Computed values

DFT (r2SCAN) run on SrZnAs2O7 in P21/c finished: electron m* at 32° relative to [101] = 0.43 m_0, electron effective mass along the b axis = 0.45 m_0, electron m* at 18° relative to [10−1] = 0.47 m_0